DFT results

With PBEsol on r2SCAN+rVV10 geometries, we obtain for an m-ZrO$_{2}$ (011) slab in vacuum (P21/c, 8 cation layers) (adsorbate density 4 H$_{2}$O/38 Å² on each face) (remark: not checked against measurements) an energy relative to the bulk monoclinic (P21/c) phase and free H2O at 0 K of -172.0 meV per cation.
Calculations on an m-HfO$_{2}$ (110) slab in vacuum (P21/c, 8 cation layers) (adsorbate density 3 H$_{2}$O/38 Å² on each face) with r2SCAN+rVV10 (remark: not checked against measurements) yield an energy relative to the bulk monoclinic (P21/c) phase and free H2O at 0 K of -82.4 meV per cation.
With r2SCAN on r2SCAN+rVV10 geometries, we obtain for a free-standing (100) slab of polar orthorhombic (Pca21) Hf$_{0.5}$Zr$_{0.5}$O$_{2}$ with 6 cation layers (c as the polar axis, Hf layers alternating with Zr layers, each surface carrying 2 adsorbed H$_{2}$O per 26 Å²) (remark: not checked against measurements) an energy relative to the bulk monoclinic (P21/c) phase and free H2O at 0 K of 28.8 meV per cation and an energy of the crystal that it was cut from relative to the bulk monoclinic (P21/c) phase of 54.6 meV per cation.